Simulation summary

| crystal | space group | functional | result |
|---|---|---|---|
| ZrCrSi4C6 | Pmm2 | r²SCAN | density of states within about 0.4 eV of the Fermi level 0.148 states/eV per atom; spin polarisation near the Fermi level 41.84 %; largest spin moment on one atom 1.608 μB |
| V₂ZrPd₄Ge₂Si₂ | Immm, #71 | r²SCAN | density of states within about 0.4 eV of the Fermi level 0.575 states/eV per atom; spin polarisation near the Fermi level 25.55 %; largest spin moment on one atom 2.053 μB |
| MgScRhPt | P-42m | SG4 | density of states within about 0.4 eV of the Fermi level 0.358 states/eV per atom |
| TiGa₄ | Im-3m, #229 | r²SCAN | density of states within about 0.4 eV of the Fermi level 0.804 states/eV per atom |